DFT results

We ran r2SCAN+rVV10 on AgAs₄InSn₂ [I4̄] and found that its theoretical energy band gap is 0.0 eV.
We ran r2SCAN+rVV10 on CoGaSb₃Sn₂ [P1] (remark: the magnetic order is undecided) and found that its total magnetic moment per atom is 0.0 μ_B/atom.
We ran r²SCAN on Cu4MgO5 [I4/m] and found that its maximum local moment m_max is 0.56 μB, its spontaneous magnetization is 0.00 T and its energetic preference for ferromagnetism over the lowest-lying alternative ordering is -92 meV per magnetic atom.
We ran r2SCAN+rVV10 on CuNbSbSi [Pmmn] and found that its total magnetic moment per atom is 0.0 μ_B/atom.
When Sc3Co4Pd2In3 [P-3m1] is calculated with r²SCAN, the maximum local moment m_max is 1.57 μB, the spontaneous magnetization is 0.00 T, the magnitude of the spin polarization at the Fermi level is 0.00 % and the energetic preference for ferromagnetism over the lowest-lying alternative ordering is -67 meV per magnetic atom.
We ran r²SCAN on Sc2ZrCu [Cmcm] and found that its bulk modulus K is 79 GPa.
We ran r2SCAN+DMFT at 600 K with a fixed double counting on C₂Mn₄Mo [Cmcm] and found that its percentage of magnetic-ion-derived states at the poorer edge of the DMFT gap E_g, reported as 0 if E_g is zero or set by a wide band is 0.00 %.
We ran r²SCAN on Be₃₇P₂₆Si₅ [C222] and found that its total magnetic moment per atom is 0.0 μ_B/atom.
We ran r²SCAN on Be₃O₁₂Sc₂Th₃ [Ia3̄d] and found that its total magnetic moment per atom is 0.0 μ_B/atom.
When a B₆GaTi₄(010) slab [Pmmm] is calculated with r²SCAN, the surface energy γ is 1.8 J m⁻².
When NbV6W2 [P-3m1] is calculated with r²SCAN, the ΔH_f is 0.0 eV/atom.
We ran r²SCAN on Cu5Si2 [Ibam] and found that its total magnetic moment per atom is 0.0 μ_B/atom.
We ran derived from G0W0 from HSE06 on B₃NO₆ [P1] (start: HSE06) and found that its G0W0 correction to the HSE06 band gap is 3.02 eV.
We ran HSE06 on AlV2B2O8 [P21/c] and found that its theoretical E_g (direct) is 2.23 eV, its crystal density is 3.98 g/cm3 and its decomposition energy (negative if stable) is 42 meV atom⁻¹.
We ran r²SCAN on an AuRhS₂(011̄2) slab [R3̄m] and found that its ionization potential is 5.7 eV.
We ran HSE06 on F₆K₄Mg₂O₆OsTa [P3m1] and found that its theoretical E_g (direct) is 1.38 eV.
When Fe₅Mn [F4̄3m] (double counting: fixed, bands: r2scan, kelvin: 600) is calculated with r2SCAN+DMFT at 600 K with a fixed double counting, the percentage of magnetic-ion-derived states at the poorer edge of the DMFT gap E_g, reported as 0 if E_g is zero or set by a wide band is 0.00 % and the DMFT average long-lived local moment per Mn atom is 3.26 μB.
We ran r²SCAN on TiGe5 [C2/m] and found that its crystal density is 5.54 g/cm3, its decomposition energy (negative if stable) is 78 meV atom⁻¹, its cohesive energy per atom is 4.16 eV/atom and its electronic DOS g(E_F) is 0.20 per eV per atom.
We ran HSEsol on F₆HLiTi [C2/c] and found that its ΔH_f is -3.1 eV/atom.
When a L21 Fe₂GaTi(110) slab is calculated with r²SCAN, the WF is 4.3 eV.
When CoO₄Te [I4₁md] is calculated with r2SCAN+U (remark: not an altermagnet), the degree of spin polarisation of a current flowing in the best direction is 0.00 %, the largest altermagnetic splitting between spin-up and spin-down bands is 0.00 eV and the average AM spin splitting is 0.000 eV.
When Cl₃PbRb [R3m] is calculated with r2SCAN+rVV10, the V/N is 49 Å³/atom.
When Al5O3F9 [R-3c] is calculated with r²SCAN, the total magnetic moment per atom is 0.0 μ_B/atom.
When Al2MgO4 (Fd-3m) is measured, the Young's modulus is 260 GPa (ceramic). When Al2MgO4 (cubic, Fd-3m) is measured, the shear modulus is 107 GPa (293 K, polycrystal average from single-crystal data). We ran r²SCAN on Al₂MgO₄ [R3̄m] and found that its rigidity modulus is 64 GPa and its modulus of elasticity in tension is 157 GPa.
When Ag₂CaHfO₄ [P4₂/nnm] is calculated with r²SCAN, the ΔH_f is -2.1 eV/atom.
We ran r²SCAN on Fe₂Mg₂O₉Tc₂ [P3̄c1] and found that its ΔH_f is -2.0 eV/atom.
When Al₅LiS₈ [F4̄3m] is calculated with r²SCAN, the bulk modulus K is 83 GPa.
When C₅Ca₂Co₅Y₃ [P4₂/mmc] is calculated with r²SCAN, the total magnetic moment per atom is 0.0 μ_B/atom.
When antiperovskite CuMn₃N is calculated with r²SCAN, the ΔH_f is -0.3 eV/atom.
When MnPd₄Te [I4/mmm] is calculated with r²SCAN, the ΔH_f is -0.3 eV/atom.
We ran r²SCAN on Sc2Nb3Mn9Al [C2] and found that its crystal density is 6.35 g/cm3, its decomposition energy (negative if stable) is 26 meV atom⁻¹, its cohesive energy per atom is 4.12 eV/atom and its electronic DOS g(E_F) is 0.68 per eV per atom.
When FeRe [P4/nmm] is calculated with r2SCAN with spin-orbit coupling in second variation, the orbital magnetic moment of the most magnetic atom (r2SCAN) is 0.090 μB.